First-principles data

formula & system & theory & remark & Ev of the slab's upper half relative to E_vac [eV] & local LUMO energy in the slab's upper half (vacuum level as zero) [eV] \\
\hline
hydroxylated monoclinic ZrO₂(1̄11) with 4.5 μ-OH per nm², after adsorbing 0.8 HCl/nm² & 1.33 nm² surface cell & HSE06//r2SCAN+rVV10 & a rebuilt layer, which a real surface needn't reach & -7.33 & -1.99 \\
4.6 S-for-O substitutions per nm² on initially bare bixbyite Y₂O₃(111) & 1.94 nm² surface cell & r2SCAN+rVV10 & a rebuilt layer, which a real surface needn't reach & -6.66 & -3.46 \\
initially unpassivated 4H-SiC(112̄0) with 0.9 nm⁻² adsorbed O & 1.07 nm² surface cell & r2SCAN+rVV10 & a rebuilt layer, which a real surface needn't reach; this coverage is unstable against its neighbours, or a lower structure was missed; this method missed its lab check on level shifts & -5.51 & -4.09 \\
initially clean hexagonal La₂O₃(0001) slab in which 3.3 O nm⁻² have each been replaced by 2 Cl & 1.20 nm² surface cell & HSE06//r2SCAN+rVV10 & a rebuilt layer, which a real surface needn't reach & -8.09 & -3.25 \\
initially bare rutile TiO2(110), after replacing 7.8 O per nm² by S & 1.15 nm² surface cell & HSE06//r2SCAN+rVV10 & sensitive to the slab's thickness & -6.64 & -5.33 \\
initially bare GaAs(110), after adsorbing 2.2 HCl per nm² & 1.35 nm² cell & r2SCAN+rVV10 & this method missed its lab check on level shifts & -5.82 & -4.41 \\
InP(110) surface carrying 8.2 adsorbed iodine atoms per nm², with no adsorbates beforehand & 1.47 nm² surface cell & r2SCAN+rVV10 & a rebuilt layer, which a real surface needn't reach; this method missed its lab check on level shifts & -6.67 & -5.51 \\
HCl-dosed β-Si₃N₄(101̄0) with 4.5 nm⁻² NH₂ and 4.5 nm⁻² NH, at HCl coverage 1.5 nm⁻² & 1.32 nm² surface cell & HSE06//r2SCAN+rVV10 & - & -6.05 & -1.36 \\